DFT results

Compound; Case; Functional; Remark; E_a from the adsorbed state [eV]; ΔE_TS (vs. separated reactants) [eV]
methylated a-SiO2 (SiOCH model) with 2.8 Si-CH3 and 1.4 OH per nm²; reaction O-H* + AsH3 → O-AsH2* + H2, 1.45 nm² cell; optB88-vdW//r²SCAN+rVV10; "r2SCAN+rVV10 missed its lab check on barriers; one patch of a glass that a learned potential made; the slab may have a lower form"; 2.56; 2.10